Al2Ga2BAs5 (space group Cm), neutral Al-site vacancy (V_Al) (site 1 of 2), pure-element reservoirs, 30-atom supercell by PET-OMat-S (machine-learned potential) -> ΔE_f 3.23 eV
Pt2YMgSi2 (space group P-3m1), (11-20) surface plane, 4.2 Å thick by DFT (r2SCAN) -> work function φ 4.15 eV
SrTa2O6 (space group P-31m), (11-20) surface, 5.3 Å film by r²SCAN+D3(BJ)-ATM -> surface energy γ 0.96 J m⁻²
Cr3Cu2AsS8 (space group R-3m), neutral Cr-on-Cu antisite (Cr_Cu), 28-atom supercell by PBEsol+DMFT -> largest screened d-shell local moment in the paramagnetic phase 3.682 μB, largest instantaneous d-shell magnetic moment 3.871 μB